crystal, space group, theory, net spin moment [μB per atom]
Li3MgGa2, C2/m, r²SCAN, 0.00
Ag2ZrTeO6, "R-3, No. 148", r²SCAN, 0.00